Calculated properties

## 4H-SiC, Mg_Si–Si_C center, 4H structure, net charge +4, Cs-symmetric geometry
PBEsol at r2SCAN's lattice results
remark: further local modes may be missing
⟨d(Si–C)⟩ over 3 C neighbors of the defect Si: 1.845 Å

## elementary step Mo((CH3)3CN)2Cl2* → Mo(CH3C(CH2)(CH3)N)((CH3)3CN)Cl2* + H* on an Si-precovered (11.4 nm⁻²) Mo(110) slab, slab cell with a surface area of 1.75 nm²
RPBE//rev-vdW-DF2 results
remark: the surface itself rearranges; the clean surface was searched harder than the layer
ΔETS relative to the clean surface (gas-phase reference for both): 3.57 eV